gaseous InCl2(dmp), name: dichloro(3-dimethylaminopropyl)indium; binary-encounter-Bethe (BEB) theory on G0W0 levels//ωB97X-D3(BJ) (remark: not checked against measurements); total electron-impact ionization cross section at 70 eV 27.5 Å²; total electron-impact ionization cross section at 100 eV 26.7 Å²; total electron-impact ionization cross section at 200 eV 21.2 Å²; total electron-impact ionization cross section at 500 eV 12.5 Å²; total electron-impact ionization cross section at 1000 eV 7.63 Å²
gaseous Zn(OH)(Me-amd), name: (N,N'-dimethylacetamidinato)(hydroxo)zinc; binary-encounter-Bethe (BEB) theory on G0W0 levels//ωB97X-D3(BJ) (remark: not checked against measurements); total electron-impact ionization cross section at 70 eV 19.4 Å²; total electron-impact ionization cross section at 100 eV 19.6 Å²; total electron-impact ionization cross section at 200 eV 16.6 Å²; total electron-impact ionization cross section at 500 eV 10.4 Å²; total electron-impact ionization cross section at 1000 eV 6.55 Å²
gaseous Zn(NHtBu)2, name: bis(tert-butylamido)zinc; binary-encounter-Bethe (BEB) theory on G0W0 levels//ωB97X-D3(BJ) (remark: not checked against measurements); total electron-impact ionization cross section at 70 eV 31.2 Å²; total electron-impact ionization cross section at 100 eV 30.7 Å²; total electron-impact ionization cross section at 200 eV 25.0 Å²; total electron-impact ionization cross section at 500 eV 15.1 Å²; total electron-impact ionization cross section at 1000 eV 9.33 Å²
gaseous SiMe(OMe), name: methoxo(methyl)silicon; binary-encounter-Bethe (BEB) theory on G0W0 levels//ωB97X-D3(BJ) (remark: not checked against measurements); total electron-impact ionization cross section at 70 eV 11.6 Å²; total electron-impact ionization cross section at 100 eV 11.2 Å²; total electron-impact ionization cross section at 200 eV 8.75 Å²; total electron-impact ionization cross section at 500 eV 5.09 Å²; total electron-impact ionization cross section at 1000 eV 3.07 Å²
gaseous SiMeF, name: fluoro(methyl)silicon; binary-encounter-Bethe (BEB) theory on G0W0 levels//ωB97X-D3(BJ) (remark: not checked against measurements); total electron-impact ionization cross section at 70 eV 7.46 Å²; total electron-impact ionization cross section at 100 eV 7.30 Å²; total electron-impact ionization cross section at 200 eV 5.87 Å²; total electron-impact ionization cross section at 500 eV 3.49 Å²; total electron-impact ionization cross section at 1000 eV 2.13 Å²
gaseous SbH2(OMe), name: dihydrido(methoxo)antimony; binary-encounter-Bethe (BEB) theory on G0W0 levels//ωB97X-D3(BJ) (remark: not checked against measurements); total electron-impact ionization cross section at 70 eV 10.3 Å²; total electron-impact ionization cross section at 100 eV 9.81 Å²; total electron-impact ionization cross section at 200 eV 7.61 Å²; total electron-impact ionization cross section at 500 eV 4.40 Å²; total electron-impact ionization cross section at 1000 eV 2.65 Å²
gaseous BMeBr, name: bromo(methyl)boron; binary-encounter-Bethe (BEB) theory on G0W0 levels//ωB97X-D3(BJ) (remark: not checked against measurements); total electron-impact ionization cross section at 70 eV 9.50 Å²; total electron-impact ionization cross section at 100 eV 8.96 Å²; total electron-impact ionization cross section at 200 eV 6.78 Å²; total electron-impact ionization cross section at 500 eV 3.84 Å²; total electron-impact ionization cross section at 1000 eV 2.29 Å²
gaseous ReOF2, name: difluorooxorhenium; binary-encounter-Bethe (BEB) theory on G0W0 levels//ωB97X-D3(BJ) (remark: not checked against measurements); total electron-impact ionization cross section at 70 eV 8.39 Å²; total electron-impact ionization cross section at 100 eV 8.66 Å²; total electron-impact ionization cross section at 200 eV 7.59 Å²; total electron-impact ionization cross section at 500 eV 4.86 Å²; total electron-impact ionization cross section at 1000 eV 3.05 Å²
gaseous AlCl(SMe), name: chloro(methanethiolato)aluminium; binary-encounter-Bethe (BEB) theory on G0W0 levels//ωB97X-D3(BJ) (remark: not checked against measurements); total electron-impact ionization cross section at 70 eV 13.9 Å²; total electron-impact ionization cross section at 100 eV 13.0 Å²; total electron-impact ionization cross section at 200 eV 9.68 Å²; total electron-impact ionization cross section at 500 eV 5.41 Å²; total electron-impact ionization cross section at 1000 eV 3.21 Å²
gaseous InH2(NMe2), name: (dimethylamido)dihydridoindium; binary-encounter-Bethe (BEB) theory on G0W0 levels//ωB97X-D3(BJ) (remark: not checked against measurements); total electron-impact ionization cross section at 70 eV 14.1 Å²; total electron-impact ionization cross section at 100 eV 13.7 Å²; total electron-impact ionization cross section at 200 eV 11.0 Å²; total electron-impact ionization cross section at 500 eV 6.59 Å²; total electron-impact ionization cross section at 1000 eV 4.05 Å²
gaseous IrH(PF3)3, name: hydridotris(trifluorophosphine)iridium; binary-encounter-Bethe (BEB) theory on G0W0 levels//ωB97X-D3(BJ) (remark: not checked against measurements); total electron-impact ionization cross section at 70 eV 23.5 Å²; total electron-impact ionization cross section at 100 eV 24.4 Å²; total electron-impact ionization cross section at 200 eV 21.5 Å²; total electron-impact ionization cross section at 500 eV 13.8 Å²; total electron-impact ionization cross section at 1000 eV 8.67 Å²
gaseous Au(OH), name: hydroxogold; binary-encounter-Bethe (BEB) theory on G0W0 levels//ωB97X-D3(BJ) (remark: not checked against measurements); total electron-impact ionization cross section at 70 eV 9.06 Å²; total electron-impact ionization cross section at 100 eV 9.01 Å²; total electron-impact ionization cross section at 200 eV 7.49 Å²; total electron-impact ionization cross section at 500 eV 4.59 Å²; total electron-impact ionization cross section at 1000 eV 2.84 Å²
gaseous Ge(OH)(dmap), name: (1-dimethylamino-2-propoxo)(hydroxo)germanium; binary-encounter-Bethe (BEB) theory on G0W0 levels//ωB97X-D3(BJ) (remark: not checked against measurements); total electron-impact ionization cross section at 70 eV 24.1 Å²; total electron-impact ionization cross section at 100 eV 23.6 Å²; total electron-impact ionization cross section at 200 eV 18.9 Å²; total electron-impact ionization cross section at 500 eV 11.1 Å²; total electron-impact ionization cross section at 1000 eV 6.77 Å²
gaseous Si(SiH3)F, name: fluoro(silyl)silicon; binary-encounter-Bethe (BEB) theory on G0W0 levels//ωB97X-D3(BJ) (remark: not checked against measurements); total electron-impact ionization cross section at 70 eV 9.18 Å²; total electron-impact ionization cross section at 100 eV 8.69 Å²; total electron-impact ionization cross section at 200 eV 6.68 Å²; total electron-impact ionization cross section at 500 eV 3.85 Å²; total electron-impact ionization cross section at 1000 eV 2.32 Å²
gaseous BMe2(acac), name: (acetylacetonato)dimethylborane; binary-encounter-Bethe (BEB) theory on G0W0 levels//ωB97X-D3(BJ) (remark: not checked against measurements); total electron-impact ionization cross section at 70 eV 23.9 Å²; total electron-impact ionization cross section at 100 eV 23.5 Å²; total electron-impact ionization cross section at 200 eV 18.8 Å²; total electron-impact ionization cross section at 500 eV 11.2 Å²; total electron-impact ionization cross section at 1000 eV 6.78 Å²